According to SevenNet-l3i5 (machine-learned potential), orthorhombic Ru₃Co₂Sc₆ in Immm has a lowest optical phonon at the zone centre (negative if imaginary) of 55.44 cm⁻¹.
According to r²SCAN+D3(BJ), monoclinic C₅H₄N₂O₂ in P2₁/m has a lowest optical phonon at the zone centre (negative if imaginary) of 44.88 cm⁻¹.
At the LDA level, hexagonal MoP in P6₃/mmc (-2% (0001) biaxial strain) shows a lowest optical phonon at the zone centre (negative if imaginary) of 181.2 cm⁻¹.
According to PET-OMat-S (machine-learned potential), Ti4SnSiC2 in P-6m2 has a lowest optical phonon at the zone centre (negative if imaginary) of 93.45 cm⁻¹.
At the GGA-PBEsol level, hexagonal FeNb₆Sb₂ in P6̄2m shows a lowest optical phonon at the zone centre (negative if imaginary) of 56.33 cm⁻¹.
According to GGA-PBEsol, orthorhombic ZrAl₂PbO₆ in Amm2 has a lowest optical phonon at the zone centre (negative if imaginary) of 80.54 cm⁻¹, a mean electronic relative permittivity of 5.003, an onset of strong absorption (10 per μm) of 4.087 eV, a reflectance at 589 nm of 16.78 %, a refractive index at 589 nm of 2.387 and an extinction coefficient at 589 nm of 0.000.
According to PET-OMat-S (machine-learned potential), orthorhombic Pb₄Au₃CuEu₂ in C222 (remark: doubtful: it relaxed to a cell whose proportions differ from the given one's by over 8%) has a lowest optical phonon at the zone centre (negative if imaginary) of -46.01 cm⁻¹.
According to GGA-PBEsol, cubic AlNiTcTi in F4̄3m has a lowest optical phonon at the zone centre (negative if imaginary) of 224.9 cm⁻¹.
At the r²SCAN+D3(BJ) level, monoclinic C₁₂H₈AgN₅O₃ in C2 (P = 4 GPa) shows a lowest optical phonon at the zone centre (negative if imaginary) of 21.32 cm⁻¹.
According to GGA-PBEsol, a sheet of SnS2 has a lowest optical phonon at the zone centre (negative if imaginary) of 193.0 cm⁻¹.
At the BEEF-vdW level, orthorhombic RuGeO₄ in Cmmm shows a lowest optical phonon at the zone centre (negative if imaginary) of 148.8 cm⁻¹.
According to LDA, LiLuNiSi in F-43m has a lowest optical phonon at the zone centre (negative if imaginary) of 192.1 cm⁻¹.